Calculated properties

a bilayer of PtSSe (S-Pt-Se from the bottom) on SnS2 in AbC BcA stacking, sites lettered from the bottom, anions in capitals, strained to a common lattice | optB86b-vdW (remark: not checked against measurements) | electrostatic potential step (vacuum above minus below): 667.9 mV | interlayer shear mode of rigid layers: 18.3 cm-1 | interlayer breathing mode of rigid layers: 32.4 cm-1
monoclinic ZrO2 in P2_1/c, defect pair of a Cl-on-O substitution and a Ta-on-Zr substitution, charge 0, spin 1, on the O site with 3 Zr at a mean 2.09 Å, about C1 symmetry, nucleus: Zr with 7 O at 2.05 to 2.28 Å, 3.19 Å from the atom with the most spin | HSE06 (remark: not checked against measurements; the sign means little, as η is near 1) | quadrupole coupling eQVzz/h of ⁹¹Zr: -10.3 MHz | field-gradient asymmetry η: 0.98
amorphous In-Ga-Zn-O (In:Ga:Zn = 1:1:4), O atom (bonded to 2 In and 1 Zn; 2.96 Å from the defect) at an O vacancy with one H 3.6 Å away (charge -1; as H on metal; the missing O was bonded to 2 In and 2 Zn; the metals nearest to the vacant site are In at 1.8 Å, In at 2.1 Å, Zn at 2.3 Å, Zn at 2.4 Å and In at 3.5 Å) | r2SCAN (remark: such values missed their lab check; a learned potential made the glass; it may ionize in a larger cell; metals trap two of the electrons, and in HSE06 such forms are almost never as stable as charge +1) | quadrupole coupling C_Q of ¹⁷O: 5.35 MHz | field-gradient asymmetry η: 0.34
a free-standing (0001) film of 7 cation layers cut from α (corundum, R-3c) Al2O3, indexed on a 4.8 × 4.8 × 13.0 Å cell, 2×2 cell, bare, doped with 2 N for O and 1 O vacancy per 78 Å² cell, dopants in the outermost cation layer | r²SCAN+rVV10 (remark: not checked against measurements) | mean change on doping in the bond vectors of cation layer 1 (counted from the face near the dopants): 0.28 Å | mean change on doping in the bond vectors of cation layer 2 (counted from the face near the dopants): 0.16 Å | mean change on doping in the bond vectors of cation layer 3 (counted from the face near the dopants): 0.04 Å | mean change on doping in the bond vectors of cation layer 4 (counted from the face near the dopants): 0.01 Å | mean change on doping in the bond vectors of cation layer 5 (counted from the face near the dopants): 0.00 Å | mean change on doping in the bond vectors of cation layer 6 (counted from the face near the dopants): 0.00 Å
boundary diffusion of the substitutional-Cr/Al-site-vacancy pair along the Σ3 (111) symmetric tilt boundary with [1-10] tilt axis in CsCl-type IrAl | PBEsol (remark: not checked against measurements) | segregation energy from the same defect in bulk IrAl (negative if bound): 1.51 eV
first transition state in the wet etching of SiGe by F⁻(aq), modeled as Si-Ge bond breaking in the Si(GeH3)(OH)F-GeH3 cluster, 3 further explicit waters, etchant at 1 mol/L, associative path; at this point: Si-F forms | B3LYP-D4/C-PCM | Si-Ge distance (bond to the leaving group): 2.391 Å | magnitude of the imaginary frequency: 77 cm-1 | Si-F distance (forming bond): 2.297 Å | angle between the forming bond and the bond to the leaving group: 80 degrees
tetragonal SrTiO3, Os-on-Ti substitution, charge +1, spin 3/2, about C1 symmetry, nucleus: O with 1 Os at 1.95 Å, 1 Ti at 1.98 Å and 2 Sr at 2.70 Å, 1.95 Å from the atom with the most spin, mean of 2 alike | HSE06 (remark: some of the distortion may be the host's own) | principal ¹⁷O hyperfine value (smallest in size): -4.98 MHz | principal ¹⁷O hyperfine value (middle in size): -5.09 MHz | principal ¹⁷O hyperfine value (largest in size): 5.12 MHz | core-polarization part of the isotropic ¹⁷O hyperfine coupling: 4.71 MHz
amorphous InGaZnO4 with a surface OH density of 6.9 nm⁻², those unreacted O-H bonds that were held in place (6 per cell) around the step O-WF5* + H2O → O-WF4(OH)* + HF (earlier: WF6 binds at O-H and loses F as HF), simulation cell of 1.2 nm² | finite-field PBEsol (remark: not checked against measurements; one small patch, and a learned potential made the glass; the product may have lower forms; each bond is taken as a local mode) | summed infrared intensity of their stretches (after the step, field normal to the surface): 173 km/mol
adsorbed CoF2 on Co/Si-terminated CoSi2(110) | rev-vdW-DF2 (remark: some starts fell apart, so it may be short-lived) | shortest bond from adsorbate Co to surface Si: 2.21 Å | shortest bond from adsorbate Co to surface Co: 2.44 Å | shortest bond from adsorbate F to surface Co: 2.05 Å | Co-F bond length within the adsorbate: 1.86 Å
interstitial Na in Si-rich a-SiN:H (13 at.% H), charge state q = 0, arithmetic mean over cells | PBEsol on r²SCAN geometries (remark: not checked against measurements; the glass is a bond-switching model; charge or spin leaves the guest in some cells; a lower path may be missing) | barrier to migrate 10 Å from its lowest site: 2.13 eV
Ru(PF3)5* → Ru(PF3)4* + PF3* on Ru(0001) precovered with 5.0 O atoms/nm², A = 1.59 nm² | RPBE//rev-vdW-DF2 (remark: the barrier may be too high, as the path starts above the reactants' lowest state; the clean surface's value is doubtful; further bonds break past the saddle) | energy of the transition state less that on the clean surface, both relative to the gas: 1.61 eV
In-Zn-O in the amorphous phase (In:Zn at. ratio 5:1), In atom (neighbours O at 2.01, 2.04, 2.18, 2.28 and 2.31 Å; nearest metal Zn at 3.06 Å; 2.42 Å from the defect) at an O vacancy (charge +2; the missing O was bonded to 3 In and 1 Zn; nearest metals Zn at 2.1 Å, In at 2.4 Å, In at 2.5 Å, In at 2.6 Å and In at 3.1 Å) | LAK ΔSCF on r²SCAN geometries (remark: not checked against measurements; a learned potential made the glass; without the cell's charged background, about 0.2 eV higher per unit of positive charge) | core-level In 3d binding-energy shift (relative to its element's mean in the defect-free film): 0.22 eV
amorphous In-Ga-Zn-O (In:Ga:Zn = 5:1:6), O atom (neighbours Ga at 1.85 Å (which has 4 O), Zn at 2.10 Å (4 O), Zn at 2.11 Å (4 O), In at 2.48 Å (6 O); 1.64 Å from the defect) at an O vacancy (charge +2; the missing O was bonded to 1 In, 1 Ga and 2 Zn; nearest metals Zn at 1.9 Å, Zn at 2.2 Å, Ga at 2.4 Å, In at 2.6 Å and Zn at 3.1 Å), broadened by 1 eV, energy scale aligned to the experimental peak of ZnO | r²SCAN with half a core hole (remark: not checked against measurements; a learned potential made the glass) | peak cross-section of the O K-edge absorption (1st of 3 peaks): 0.96 Mb | peak cross-section of the O K-edge absorption (2nd of 3 peaks): 1.06 Mb | peak cross-section of the O K-edge absorption (3rd of 3 peaks): 0.85 Mb
amorphous HfO2 with a surface OH density of 6.7 nm⁻², band of the antisymmetric Hf-O stretch of O bonded to two Hf (mixed with the antisymmetric Hf-O stretch of OH bonded to two Hf; one mode per cell) at the reacting site after the step O-H* + O-HfCl3* → (O)2HfCl2* + HCl (earlier: HfCl4 binds at O-H and loses Cl as HCl), simulation cell of 1.2 nm² | rev-vdW-DF2 (remark: such values missed their lab check in r2SCAN+rVV10; one small patch, and a learned potential made the glass; the product may have lower forms) | harmonic wavenumber: 646 cm-1
decomposition of SiF3I* into SiF2I* and F* over Ni/Si-terminated NiSi(010) (lattice constants ordered b < a < c) | optB88-vdW//rev-vdW-DF2 (remark: not checked against measurements) | reaction energy (each species adsorbed separately): -0.99 eV
Si(111):F (one F atop each top-layer Si atom) at an added F coverage of 1.7 per nm², cell area 1.15 nm² | HSE06//r²SCAN+rVV10 (remark: a rebuilt layer, which a real surface needn't reach; r2SCAN+rVV10 missed its lab check on level shifts) | shift of the vacuum level from the unmodified surface (against the potential deep in the slab): 0.00 eV
Ga-Zn-O in the amorphous phase (Ga:Zn at. ratio 1:1), O atom (bonded to 1 Ga and 2 Zn; 3.66 Å from the defect) at an O vacancy (charge 0; the missing O was bonded to 3 Ga; nearest metals Ga at 1.5 Å, Ga at 1.9 Å, Ga at 2.1 Å, Zn at 3.2 Å and Zn at 3.6 Å) | LAK on r²SCAN geometries (remark: such values missed their lab check; a learned potential made the glass; includes a lasting rearrangement of the glass) | quadrupole coupling C_Q of ¹⁷O: 4.46 MHz
the reaction 5 Ti(C6H6)2(g) + 3 SiH3N(CH3)2(g) → Ti5Si3(s) + 10 C6H6(g) + 3 CH3NCH2(g) + 6 H2(g) | CCSD(T) with measured sublimation enthalpies and rev-vdW-DF2's formation energy of the solid | reaction enthalpy at 298 K: -1.92 eV
bare MgO(100) surface, ordered monolayer of the phosphonic acid C12H27O3P (R-PO(OH)2 → RPO3H* + H*, R = dodecyl, H* on a surface anion) | optB88-vdW on rev-vdW-DF2 geometries (remark: this kind of calculation missed its lab check; at one density or more, protons moved, so the layer isn't quite the equation's product; at one density or more, the molecules pull a cation off the surface, and may etch it) | packing density with the lowest energy per molecule (out of 3.25, 3.79 and 4.55): 4.55 molecules/nm²
wurtzite (B4) ZnO with a bare (10-10) surface, F atom (in F5Mo; bonded to Mo, and to Zn of the surface; F-Mo 2.09 Å, F-surface Zn 1.94 Å) of reacted MoF6 (split into F5MoO (with O from the slab, on Zn) and F (on Zn)), adsorbed at an areal density of 0.75/nm² | r²SCAN ΔSCF on r²SCAN+rVV10 geometries (remark: not checked against measurements; other products may be lower) | core-level F 1s binding-energy shift (relative to F bonded to Mo in gaseous MoF6): -3.41 eV | initial-state part of the F 1s shift (relative to F bonded to Mo in gaseous MoF6): -2.58 eV | final-state (screening) part of the F 1s shift (relative to F bonded to Mo in gaseous MoF6): -0.83 eV
amorphous In-Zn oxide (In:Zn = 2:1), O atom (bonded to 4 In; 2.87 Å from the defect) at an O vacancy (charge +2; the missing O was bonded to 3 In; nearest metals In at 2.3 Å, In at 2.7 Å, In at 2.8 Å, Zn at 2.9 Å and Zn at 3.0 Å) | HSE06 on r²SCAN geometries (remark: such values missed their lab check; a learned potential made the glass; includes a lasting rearrangement of the glass) | quadrupole coupling C_Q of ¹⁷O: -4.07 MHz
the reaction (CH3)2NNH2* → CH3N(CH2)NH2* + H* on Rh(111) precovered with 3.0 PF3 per nm², 1.01 nm² cell | r²SCAN+rVV10//rev-vdW-DF2 (remark: the same calculation in rev-vdW-DF2 missed its lab check on clean surfaces' barriers; the barrier may be too high, as the path starts above the reactants' lowest state; the layer rearranges into a higher form than its reference, and a lower one may exist; the slab's lower magnetic state isn't used) | activation barrier from the adsorbed reactant: 1.17 eV | energy of the transition state less that on the clean surface, both relative to the gas: 0.18 eV
B diffusion along the Σ13 (510)[001] symmetric tilt grain boundary in bcc W | RPBE (remark: the same calculation in r2SCAN missed its lab check) | energy of the substitutional B above the most stable state of B there: 2.49 eV | energy of the interstitial B above the most stable state of B there: 0.00 eV
rutile SnO2 in P42/mnm, Y on Sn's site, charge +1, spin 1, about C2v symmetry, nucleus: O with 2 Sn at 2.16 Å and 1 Y at 2.40 Å, with the most spin, mean of 2 alike | HSE06 | isotropic ¹⁷O hyperfine coupling a: -25.3 MHz | axial ¹⁷O hyperfine coupling b (A∥ = a + 2b): -65.3 MHz | quadrupole coupling eQVzz/h of ¹⁷O: -14.0 MHz | field-gradient asymmetry η: 0.42 | net spin on the atom (in its Voronoi cell): 0.894 electrons | net s spin on the atom (in its PAW sphere): 0.013 electrons
In-Ga-O in the amorphous phase (In:Ga at. ratio 1:5), Ga atom (bonded to 4 O; 3.76 Å from the defect) at interstitial H (charge +1; as a hydroxyl; nearest metals Ga at 2.4 Å, Ga at 2.5 Å, Ga at 2.6 Å, In at 2.8 Å and Ga at 2.8 Å) | LAK on r²SCAN geometries (remark: such values missed their lab check; a learned potential made the glass) | quadrupole coupling C_Q of ⁷¹Ga: -20.2 MHz
rutile TiO2 with 1 In for Ti and 1 Cl for O in 16 formula units, lowest arrangement found, stress-free, space group Cm, the ideal rutile cell's axes a ≤ b, single domain at 0 K and fixed strain | r²SCAN+rVV10 with PBEsol's Born charges and ε∞ (remark: this method missed its lab check; the rutile cell can't hold a distortion that may lower it; a very soft mode makes the permittivity uncertain along one axis; the cell is polar, so this may be a frozen ferroelectric's response; undoped rutile TiO2 comes out much too soft) | lowest principal static permittivity: 40.0 | middle principal static permittivity: 132 | highest principal static permittivity: 389
cubic RuAl in Pm-3m, iodine trapped by the ruthenium vacancy, I coordination: 7 Ru + 7 Al, one Al atom shifted from Al site to Ru site | r2SCAN | shortest I-Ru distance: 2.50 Å | shortest I-Al distance: 2.86 Å | distance of I from the nearest ideal Al site (a vacated one): 0.10 Å
amorphous In-Ga-Zn-O (In:Ga:Zn = 1:4:1), In atom (with a share of the trapped electrons; neighbours O at 2.07, 2.18, 2.34 and 2.47 Å; nearest metal Ga at 2.64 Å; 1.81 Å from the defect) at an O vacancy (charge 0; the missing O was bonded to 1 In, 1 Ga and 1 Zn; nearest metals Ga at 1.5 Å, In at 1.8 Å, Zn at 2.5 Å, Ga at 3.3 Å and Ga at 3.5 Å) | HSE06 ΔSCF on r²SCAN geometries (remark: not checked against measurements; a learned potential made the glass) | core-level In 3d binding-energy shift (relative to its element's mean in the defect-free film): -0.57 eV
subsurface F (interstitial) at stepped Ir(211), weakest-bound F at 9.6 atoms/nm² (7/cell), most stable site at 2.15–4.3 Å depth, others still adsorbed | rev-vdW-DF2 (remark: this method missed its lab check on pure metals) | energy relative to F on the surface: 6.00 eV
an extra N atom in amorphous TaC, in one cell, at the most stable site, with nearby atoms Ta 2.09, Ta 2.10, Ta 2.21, Ta 2.23, Ta 2.45 Å away | r2SCAN (remark: a most stable site has a host atom moved to another place, and a lower one may have been missed; a learned potential made the glass) | vibrational frequency of N in the fixed host (lowest of three modes): 453 cm⁻¹ | vibrational frequency of N in the fixed host (middle of three modes): 519 cm⁻¹ | vibrational frequency of N in the fixed host (highest of three modes): 552 cm⁻¹
amorphous In-Ga-Zn-O (In:Ga:Zn = 2:1:1), O atom (bonded to 3 In; 2.97 Å from the defect) at an O vacancy (charge +2; the missing O was bonded to 2 In, 1 Ga and 1 Zn; nearest metals In at 2.1 Å, Ga at 2.4 Å, In at 2.7 Å, Zn at 2.7 Å and In at 3.5 Å) | r2SCAN (remark: such values missed their lab check; a learned potential made the glass) | quadrupole coupling C_Q of ¹⁷O: 4.89 MHz | field-gradient asymmetry η: 0.22
the reaction SiH4* → SiH3* + H* on Si-terminated MnP-type RhSi(011) (axes b < a < c) precovered with 15.2 Si per nm², 1.58 nm² cell | harmonic transition-state theory on RPBE//rev-vdW-DF2 | log10 of the backward rate constant in s⁻¹ (300 °C, per site at unit coverages): -3.9 | log10 of the reaction probability per collision from the gas (300 °C): -11.0